{"compound": "the aqueous cleavage of the Ga-O bond of Ga(OH)2(H2O)-OZn(OH)(H2O)2 (a cluster model of an oxide of In, Ga, Zn or Sn, such as IGZO or ITO) by HF", "system": "3 further explicit waters, etchant at 1 mol/L, a path on which the metal first binds the new group", "method": "PBE0-D3(BJ)/SMD//B3LYP-D4", "remark": "this method missed its lab check; the metal has fewer neighbors than in many solids, so may react far more easily than its film; the metal may hold too few waters; ωB97M-V's barriers on metals are below measured ones; forms with a further bridge, which can be much lower, were left out", "ΔG‡(25 °C, largest rise from reactants or any earlier minimum) [kJ/mol]": 31.5, "log10 k (Eyring, per bond, k in s⁻¹, 25 °C, 1 M etchant)": 7.3}
{"compound": "aqueous-phase hydrolysis of the In-N linkage by water in the In(OH)2(H2O)-NHIn(OH)2(H2O) cluster representing InN", "system": "hydrolysis in pure H₂O, 3 explicit waters in addition to the reactants", "method": "ωB97M-V/C-PCM//B3LYP-D4", "remark": "this method missed its lab check; the metal has fewer neighbors than in many solids, so may react far more easily than its film; the metal may hold too few waters; ωB97M-V's barriers on metals are below measured ones; forms with a further bridge, which can be much lower, were left out", "ΔG‡(25 °C, largest rise from reactants or any earlier minimum) [kJ/mol]": 64.7, "lg(k/s⁻¹) per bond from Eyring theory in pure H2O at 25 °C": 1.5}